According to DD-RSH-CAM, Ba2ZnAsSb (space group P21/m) has a theoretical largest E<sub>g</sub> near the Fermi energy of 1.033 eV and a theoretical electronic gap between occupied and empty levels of 1.033 eV.

According to r2SCAN+D3(BJ), a neutral Bi-site vacancy (V<sub>Bi</sub>) in Ga<sub>2</sub>SbBi (space group #115) (32-site supercell, all Δμ = 0 relative to the elemental phases) (remark: doubtful: it includes the strain energy of another functional's geometry) has an energy of formation of 2.60 eV.

According to r2SCAN, the FePt<sub>3</sub> (0001) surface (space group #194) (d<sub>slab</sub> = 8.9 Å) (remark: doubtful) has a density of states within about 0.2 eV of the Fermi energy of 0.823 states/eV per atom and a near-E<sub>F</sub> spin polarization of -19.96 %.

According to SevenNet-l3i5 (machine-learned potential), a neutral P-site vacancy (V<sub>P</sub>) (site 1 of 3) in GaAl<sub>5</sub>P<sub>6</sub> (space group #157) (36-site supercell, all Δμ = 0 relative to the elemental phases) has an energy of formation of 3.63 eV.

At the HSE06 level, Tl on the In site (Tl<sub>In</sub>) in chalcopyrite copper indium diselenide (1 out of 8) shows a theoretical largest E<sub>g</sub> near the Fermi energy of 0.680 eV and a theoretical electronic gap between occupied and empty levels of 0.680 eV. Experiment gives undoped CuInSe2 (chalcopyrite, I-42d) a band gap of 0.98 eV.

According to TASK, N on the O site (N<sub>O</sub>) (site 2 of 3) in Pb<sub>3</sub>Hf<sub>2</sub>SnO<sub>9</sub> (space group #156) (1 out of 18) has a total spin moment per cell of 1.01 μ_B and a highest spin moment of any atom of 0.590 μ_B.

At the HISS level, a (100) slab of PdF<sub>4</sub> (palladium tetrafluoride) (space group #43) (d<sub>slab</sub> = 11.5 Å) shows an electron affinity χ of 8.58 eV.

At the PBEsol level, a neutral La-site vacancy (V<sub>La</sub>) (3-fold site) in La<sub>5</sub>Ir<sub>2</sub>Sn (space group #69) (32-site supercell, all Δμ = 0 relative to the elemental phases) shows an energy of formation of 1.87 eV.

At the r2SCAN+SOC level, the TiV<sub>2</sub>Ru (110) surface (space group #216) (d<sub>slab</sub> = 8.5 Å) shows a specific surface energy of 2.60 J m-2.

At the r2SCAN level, Sr<sub>3</sub>LaRuZnO<sub>8</sub> (space group #38) shows a formation energy of -2.62 eV per atom.

At the SOGGA level, MgLa<sub>3</sub>Al<sub>2</sub> (space group #164) shows a density of states within about 0.4 eV of the Fermi energy of 0.776 states/eV per atom.

According to HSE06, As on the P site (As<sub>P</sub>) in H<sub>2</sub>MnP<sub>2</sub>O<sub>7</sub> (space group #15) (1 out of 8) has a theoretical largest E<sub>g</sub> near the Fermi energy of 4.885 eV, a theoretical electronic gap between occupied and empty levels of 4.885 eV, a total spin moment per cell of 20 μ_B and a highest spin moment of any atom of 4.409 μ_B.

According to LDA, Sc<sub>2</sub>PtNiZn<sub>4</sub> (space group #38) (remark: doubtful: it includes the strain energy of another functional's geometry) has a formation energy of -0.53 eV per atom.

According to r2SCAN, the IrNi<sub>5</sub> (010) surface (space group #8) (d<sub>slab</sub> = 3.8 Å) (remark: doubtful: the cell isn't fully relaxed) has a theoretical bandgap energy of 0.00 eV.

At the r2SCAN level, Cs2Ca2H2Cl3F (space group Fmmm) (remark: doubtful: the cell and its end members may not have kept one structure) shows an excess enthalpy over a mechanical mixture of P4/mmm CsCaHF<sub>2</sub> and P4/mmm CsCaHCl<sub>2</sub> of 28.81 meV atom⁻¹.

At the mTASK level, Na2PtS2 (space group Immm) (remark: doubtful) shows an electron band mass of 0.54 m_0.